Simulation summary

elementary step CH3C* → CH2C* + H* at the Al/Ir-terminated (110) surface of IrAl
functional: optB88-vdW//rev-vdW-DF2
remark: the same calculation in rev-vdW-DF2 missed its lab check
activation barrier from the adsorbed reactant: 0.83 eV

gaseous NbO(OH)⁺, doublet, cation of: hydroxooxoniobium
functional: ωB97X-D3(BJ)
shortest Nb-O distance (center to ligand): 1.651 Å
longest Nb-O distance (center to ligand): 1.832 Å
O-Nb-O angle: 110 degrees

the reaction Al(N(CH3)2)3Cl* → Al(N(CH3)2)3* + Cl* on Al/Sc-terminated Al3Sc(111)
functional: rev-vdW-DF2
remark: this method missed its lab check
activation barrier from the adsorbed reactant: 0.67 eV

methylated amorphous SiO2 with 2.8 Si-CH3/nm² and 1.4 OH/nm² (model of SiOCH), reaction [C2H3O2]* + Ru(EtCp)2 → EtCp* + [C2H3O2]Ru(EtCp) (Ru(EtCp)2 = bis(ethylcyclopentadienyl)ruthenium) at a full inhibitor layer of acetic acid (bound by AcOH + OH* → C2H3O2* + H2O; 0.7 per nm²), lateral cell area 1.45 nm², under 10 Pa of gas
functional: transition-state theory on rev-vdW-DF2//r2SCAN+rVV10
remark: not checked against measurements; a higher saddle may lie on the way; from a constrained structure, not a true saddle; one patch of a glass that a learned potential made; the slab may have a lower form; with estimated vibrations
log10 of the net rate per site in s⁻¹, ignoring competing reactions (150 °C): -29.7
log10 of the net rate per site in s⁻¹, ignoring competing reactions (250 °C): -24.2
log10 of the net rate per site in s⁻¹, ignoring competing reactions (350 °C): -20.5

H-covered Si(001)-2×1, strained by −1.5% in its plane, neutral Ge atom on Si's site, 2.29 nm² cell
functional: r2SCAN+rVV10
remark: this method missed its lab check
segregation energy from the ninth atomic layer to the top atomic layer (negative if favourable): 0.08 eV
segregation energy from the ninth atomic layer to the second atomic layer (negative if favourable): -0.02 eV
segregation energy from the ninth atomic layer to the third atomic layer (between the dimer rows) (negative if favourable): -0.02 eV
segregation energy from the ninth atomic layer to the third atomic layer (under a dimer row) (negative if favourable): 0.02 eV
segregation energy from the ninth atomic layer to the fourth atomic layer (between the dimer rows) (negative if favourable): -0.03 eV
segregation energy from the ninth atomic layer to the fourth atomic layer (under a dimer row) (negative if favourable): 0.03 eV

4H-SiC in P63mc, Al on Si's site next to interstitial H, 4H polytype, charge 0, Cs symmetry
functional: RPBE at r2SCAN's lattice
bond length H-C (at the defect): 1.111 Å
bond length Al-H (at the defect): 1.717 Å

aqueous cleavage of the Si-O bond of Si(OH)2-O in the ring Si(OH)2O(SiH2O)4 (a cluster model of SiO2) by HF2⁻, extra explicit waters: 3, etchant: 1 M, mechanism: associative
functional: r2SCAN-D4/SMD//B3LYP-D4
remark: this method missed its lab check
Gibbs energy of the reactant complex relative to the separated reactants (25 °C): -5.8 kJ/mol
Gibbs energy of the first transition state relative to the separated reactants (Si-F forms, 25 °C): 25.4 kJ/mol
Gibbs energy of the first intermediate relative to the separated reactants (adduct, 25 °C): 12.3 kJ/mol
Gibbs energy of the second transition state relative to the separated reactants (2 H transfers, 25 °C): 35.5 kJ/mol
Gibbs energy of the second intermediate relative to the separated reactants (adduct, 25 °C): 24.8 kJ/mol
Gibbs energy of the third transition state relative to the separated reactants (Si-O breaks, 25 °C): 32.0 kJ/mol

model native oxide of Mo: a-MoO3, 4.1 OH nm⁻², MoO2Cl2 adsorbed on a full inhibitor layer of 3-hexyne (bound by hexyne + H* → C6H11*; 2.7 per nm²), less one molecule per cell,, in-plane cell area 1.46 nm²
functional: transition-state theory on HSE06-D3(BJ)//r2SCAN+rVV10
remark: not checked against measurements; one patch of a glass that a learned potential made; with estimated vibrations
Arrhenius activation energy of molecular desorption (400 °C): 0.75 eV
log10 of the rate constant of molecular desorption in s⁻¹ (250 °C): 10.8
log10 of the rate constant of molecular desorption in s⁻¹ (400 °C): 12.5

zincite (OZn), N_O, charge +1, spin 1, about C1 symmetry, nucleus: Zn with 3 O at 1.93 to 1.96 Å and 1 N at 2.01 Å, 2.01 Å from the atom with the most spin, mean of 2 alike
functional: DD-PBE0 on HSE06 geometries
remark: this charge is never the stable one; the sign means little, as η is near 1
quadrupole coupling eQVzz/h of ⁶⁷Zn: 10.9 MHz

InGaZnO4 with an amorphous structure, Zn atom (bonded to 4 O; 2.10 Å from the defect) at interstitial H (charge -1; as a hydroxyl; nearest metals Zn at 2.1 Å, Ga at 2.4 Å, In at 2.5 Å, Zn at 2.6 Å and Zn at 2.7 Å)
functional: LAK on r2SCAN geometries
remark: such values missed their lab check; a learned potential made the glass; metals trap two of the electrons, and in HSE06 such forms are almost never as stable as charge +1; includes a lasting rearrangement of the glass
quadrupole coupling C_Q of ⁶⁷Zn: 21.4 MHz

the gas-phase dissociation SbCl3(OH2)⁻ (in loosely held pieces) → SbCl2(OH2)⁻ (as loosely held pieces) + Cl
functional: ωB97M-V//ωB97X-D3(BJ)
remark: not checked against measurements; a ground state's spin is unsure
dissociation energy at 0 K: 3.27 eV

fluorosilicate glass (SiOF) with 7% F (modelled as Si36F8O68), one NH3 molecule, at one cell's lowest site, centred 2.38 Å from the nearest atom of the undisturbed glass, closest contact N to Si 2.05 Å, at rest
functional: r2SCAN+rVV10
remark: the glass is a bond-switching model
harmonic wavenumber of the guest with the glass held still (highest mode): 3520 cm-1
harmonic wavenumber of the guest with the glass held still (2nd highest mode): 3500 cm-1
harmonic wavenumber of the guest with the glass held still (3rd highest mode): 3400 cm-1
harmonic wavenumber of the guest with the glass held still (4th highest mode): 1640 cm-1
harmonic wavenumber of the guest with the glass held still (5th highest mode): 1620 cm-1
harmonic wavenumber of the guest with the glass held still (6th highest mode): 1300 cm-1

the reaction BHF* → BH* + F* on W(110)
functional: rev-vdW-DF2
remark: this method missed its lab check
activation barrier from the adsorbed reactant: 1.07 eV

gaseous SnCp(OH), name: (cyclopentadienyl)(hydroxo)tin
functional: ωB97M-V//ωB97X-D3(BJ)
C 2p share of the orbital emptied by vertical ionization: 88 %
Sn 5p share of the orbital emptied by vertical ionization: 8 %
root-mean-square radius of the orbital emptied by vertical ionization: 1.8 Å

gas-phase dissociation Cu(acac)(NH3) → Cu(acac) + NH3, acac: acetylacetonato
functional: PBE0-D3(BJ)//ωB97X-D3(BJ)
remark: not checked against measurements
bond dissociation energy at 0 K: 1.19 eV

amorphous Al2O3 on amorphous InGaZnO4, O atom (bonded to 2 Al at 1.70 to 1.75 Å and 1 In at 2.15 Å; 0.5 Å into the amorphous InGaZnO4 from the interface) in a stack
functional: HSE06
remark: one small model of the interface
intrinsic-atomic-orbital (IAO) charge of O (ground state): -0.90 e

aqueous oxidation of the Si-Si bond of SiH2(OH)-SiH2CH3 (a cluster model of carbon-doped silicon) by HO2⁻, 1 M etchant, +3 explicit H2O, multi-step oxidation
functional: ωB97M-V/SMD//B3LYP-D4
remark: this method missed its lab check
electronic energy of the reactant complex relative to the separated reactants: -63.7 kJ/mol
electronic energy of the first transition state relative to the separated reactants (Si-O forms): -42.2 kJ/mol
electronic energy of the intermediate relative to the separated reactants (adduct): -58.3 kJ/mol
electronic energy of the second transition state relative to the separated reactants (Si-O forms, Si-Si breaks, O-O breaks and H transfer): -32.4 kJ/mol
electronic energy of the product complex relative to the separated reactants: -618.3 kJ/mol

interstitial O near the interface of amorphous Al2O3 on amorphous InGaZn4O7, 7.0 Å into the amorphous InGaZn4O7 from interface 2, bonded to 1 In + 3 Zn at charge +2, bonded to 1 Ga + 2 In + 1 Zn at charge -2
functional: HSE06
remark: one site in one model; the defect moves or rebonds away from this site; not converged with the cell's size; this method missed its lab check; includes rebonding
mass-weighted displacement ΔQ between the charge states (0/-2): 19.4 amu^½ Å

Σ41 (338)[1-10] symmetric tilt grain boundary in bcc Ta
functional: r²SCAN
remark: may depend on the cell's size
radius of the largest interstitial hole, to the nearest nucleus: 2.18 Å

amorphous In-Ga-Zn-O (In:Ga:Zn = 4:2:3), O atom (bonded to 1 In, 1 Ga and 1 Zn; 2.60 Å from the defect) at interstitial H (charge -1; as H on metal; nearest metals In at 1.9 Å, Ga at 2.0 Å, Ga at 2.1 Å, Ga at 2.8 Å and Zn at 3.4 Å)
functional: LAK on r2SCAN geometries
remark: such values missed their lab check; a learned potential made the glass; usually not the lowest form at this charge
quadrupole coupling C_Q of ¹⁷O: 5.24 MHz

wurtzite GaN with 6.25% Zn and 2.08% Mo on the cation sublattice, cell and ions relaxed to zero stress, single Ga44Zn3MoN48 SQS cell
functional: r2SCAN+rVV10
mean Bader charge of Ga: 1.67 e
mean Bader charge of Zn: 1.12 e
mean Bader charge of Mo: 2.26 e
mean Bader charge of N: -1.64 e

Ti + W system (two neutral atoms in free space), lowest state found, referenced to the free atoms
functional: scalar-relativistic Hartree-Fock
remark: not checked against measurements
interaction energy (0.3 Å apart): 9131.7 eV
interaction energy (0.35 Å apart): 6092.0 eV
interaction energy (0.4 Å apart): 4160.0 eV
interaction energy (0.45 Å apart): 2902.3 eV
interaction energy (0.5 Å apart): 2077.9 eV
interaction energy (0.6 Å apart): 1136.9 eV

diamond cubic Si in Fd-3m, N on Si's site next to S on Si's site, charge +1, atom: Si with 1 S at 2.31 Å and 3 Si at 2.33 to 2.37 Å, 2.3 Å from the defect
functional: PBEsol ΔSCF on r2SCAN geometries
remark: such values missed their lab check; one k-point can split like atoms by about 0.3 eV; the frozen core may make Si's shifts 10 to 20% too large
core-level Si 2p binding-energy shift (relative to the perfect crystal): 1.02 eV

gas-phase dissociative electron attachment e⁻ + PH2(tBu) → PH(tBu)⁻ + H
functional: r2SCAN-D4//ωB97X-D3(BJ)
remark: not checked against measurements
thermochemical threshold energy at 0 K: 2.33 eV

gas-phase dissociative electron attachment e⁻ + PH2(NHtBu) → PH(NHtBu)⁻ + H
functional: r2SCAN-D4//ωB97X-D3(BJ)
remark: not checked against measurements
thermochemical threshold energy at 0 K: 2.43 eV

reaction MoH2Cp2* → MoH2(Cp)* + (Cp)* on Mo(110) precovered with 1.1 (Cp) per nm², slab cell with a surface area of 1.75 nm²
functional: harmonic transition-state theory on optB88-vdW//rev-vdW-DF2
remark: the same calculation in rev-vdW-DF2 missed its lab check on clean surfaces' barriers; the barrier may be far too high, as the path may not begin at the reactant's lowest pose; may be too fast, as any rise to the separated fragments isn't counted
log10 of the reaction probability per collision from the gas (300 °C, if the layer doesn't block it): 0.0

alpha-Al2O3 in R-3c, Ge on Al's site, charge 0, spin 1/2, about C3 symmetry, nucleus: Al with 6 O at 1.84 to 1.99 Å, 3.46 Å from the atom with the most spin, mean of 3 alike
functional: PBEsol on HSE06 geometries
remark: this charge is never the stable one
quadrupole coupling eQVzz/h of ²⁷Al: -3.07 MHz
net spin on the atom (in its Voronoi cell): 0.002 electrons

non-crystalline Si3N4 with 4.3 surface NH2 and 4.3 surface NH per square nanometer, diethyl disulfide adsorbed, in-plane cell area 1.16 nm²
functional: transition-state theory on optB88-vdW//r2SCAN+rVV10
remark: not checked against measurements; one patch of a glass that a learned potential made; the slab has a lower form
Arrhenius activation energy of molecular desorption (250 °C): 0.76 eV
log10 of the rate constant of molecular desorption in s⁻¹ (150 °C): 7.9
log10 of the rate constant of molecular desorption in s⁻¹ (250 °C): 9.7
log10 of the rate constant of molecular desorption in s⁻¹ (350 °C): 10.9
log10 of the rate constant of molecular desorption in s⁻¹ (450 °C): 11.7

gas-phase DEA reaction BOBr + e⁻ → BBr + O⁻
functional: B2GP-PLYP-D3(BJ)//ωB97X-D3(BJ)
remark: not checked against measurements
thermochemical threshold energy at 0 K: 7.01 eV

the reaction cyclo[C(CH2CH3)(SiH)CHCHCHCH]* → (EtCp)* + SiH* on Si-terminated CoSi2(111)
functional: harmonic transition-state theory on rev-vdW-DF2
remark: this method missed its lab check on barriers; the barrier may be too low, as DFT didn't follow the whole path
log10 of the forward rate constant in s⁻¹ (200 °C): 5.4
log10 of the forward rate constant in s⁻¹ (300 °C): 6.6
log10 of the forward rate constant in s⁻¹ (400 °C): 7.4
log10 of the backward rate constant in s⁻¹ (300 °C, per site at unit coverages): 5.2

K + Pb system (two neutral atoms in free space), lowest state found, referenced to the free atoms
functional: scalar-relativistic r2SCAN
remark: not checked against measurements
interaction energy (0.7 Å apart): 736.3 eV
interaction energy (0.8 Å apart): 450.2 eV
interaction energy (0.9 Å apart): 287.2 eV

charge-compensated Gd-doped tetragonal HfO2 (P42/nmc) with Gd on 6.25% of cation sites and vacancies on 1.56% of O sites, lattice-matched to the polar phase's (111) plane under +3% biaxial strain, own minimum-energy orientation, cation disorder from a single Hf30Gd2O63 SQS
functional: r2SCAN+rVV10
remark: the tetragonal cell is distorted, and is tetragonal only on average
volume per cation site: 34.21 Å³
mean in-plane stress (positive if tensile): 4.3 GPa